DFT results

Gd-doped m-HfO₂ (P21/c), 6.25 cat% Gd, with 1.56% compensating O vacancies, in-plane cell vectors of the polar phase's (111) plane scaled by -1% biaxial strain, own orientation of lowest energy, one special quasi-random Hf₃₀Gd₂O₆₃ cell / r2SCAN+rVV10 (remark: the monoclinic phase is strongly distorted) / mean Bader charge of Gd: 2.21 e